Computed values

## ordered ZnSe0.2Te0.8 in I-4, tetragonal
r2SCAN results
a: 9.524 Å
cell parameter along the c axis: 6.023 Å
calculated density: 5.570 g/cc
nearest-neighbor distance averaged over all atoms: 2.557 Å

## Ni2AgGe in P4/mmm
r2SCAN results
electronic density of states near the Fermi level (within about 0.2 eV): 0.682 states/eV per atom
Fermi velocity averaged over the Fermi surface: 3.328 10⁵ m/s

## LaPt2Ge2 in I4/mmm, tetragonal, in the unit cell of LaFe2Ge2
HSE12 results
remark: without LO-TO splitting
highest optical phonon frequency at Γ: 311 cm⁻¹

## lanthanum fluorosulfide (LaSF) in P6_3/mmc, hexagonal
PET-MAD-S 1.6 (machine-learned potential) results
enthalpy of formation: -3.5 eV per atom

## Ba2TlTaO6 in Fm-3m, cubic, [001] axis strained uniaxially by +0.8%
HSE06 results
softest optical mode frequency at q = 0 (negative if unstable): -93.08 cm⁻¹

## Ni2Ga2Sn in P-3m1, trigonal, (0001) in-plane biaxial strain of -4.5%, no out-of-plane cell relaxation
HSE06 results
calculated VBM–CBM gap: 0.0 eV

## CoAgTe4 in P2/m, monoclinic, at 1.5 gigapascals
r2SCAN results
a: 5.194 Å
length of lattice vector b: 3.941 Å
cell parameter along the c axis: 7.299 Å
calculated density: 7.531 g/cc
nearest-neighbor distance averaged over all atoms: 2.591 Å
min. Co–1NN distance: 2.543 Å

## La2PSe in P4/mmm, tetragonal
optPBE-vdW results
enthalpy of formation: -1.9 eV per atom

## LaCuC2 in Cmcm, orthorhombic
PET-OMat-S (machine-learned potential) results
softest optical mode frequency at q = 0 (negative if unstable): -209.0 cm⁻¹

## Li3AgCl4 in R3m, +1% biaxial strain in the (0001) plane
PBEsol results
remark: without LO-TO splitting
highest optical phonon frequency at Γ: 400 cm⁻¹

## LaRh2PtB in P4/mmm, tetragonal
rev-vdW-DF2 results
electronic density of states near the Fermi level (within about 0.2 eV): 0.207 states/eV per atom
isotropic shear modulus μ (Hill approximation): 53.71 GPa
E_Hill: 146.3 GPa
c11: 269.1 GPa
c12: 141.5 GPa
c13: 114.2 GPa

## BaScZn in P4/mmm
r2SCAN results
enthalpy of formation: 0.0 eV per atom

## cobalt monosilicide (CoSi) in Immm, orthorhombic
r2SCAN results
a: 2.870 Å
length of lattice vector b: 4.858 Å
cell parameter along the c axis: 6.587 Å
calculated density: 6.293 g/cc
nearest-neighbor distance averaged over all atoms: 2.303 Å
min. Si–1NN distance: 2.303 Å
observed: CoSi (FeSi type, P213): density 6.592 g/cm³ (X-ray)

## Hf2CN4 in P-3m1, trigonal
HSE06 results
calculated minimum direct band gap: 3.873 eV

## ordered Mg0.5Hg0.5S in I-42d, tetragonal
PBEsol+D3(BJ) results
V/N: 23 Å^3/atom

## HfAuGa in F-43m, cubic
PBEsol results
remark: doubtful
average high-frequency dielectric constant: 20.57
directionally averaged long-wavelength refractive index: 4.536